DFT results

Compound & Case & Theory & Lowest Wiberg bond order from Ce to the ligand's carboxyl O & Highest Wiberg bond order from Ce to the ligand's carboxyl O & Lowest Wiberg bond order from Ce to water & Highest Wiberg bond order from Ce to water \\
\hline
[Ce(C$_{3}$H$_{3}$O$_{4}$)(H$_{2}$O)$_{7}$]²⁺ complex in water & capped square antiprismatic, doublet, ligand bound by 2 carboxyl O, protonated at carboxyl O; ligand, in any protonation state: malonate & ωB97M-V/SMD//B3LYP-D4 with no outer waters & 0.28 & 0.29 & 0.29 & 0.30 \\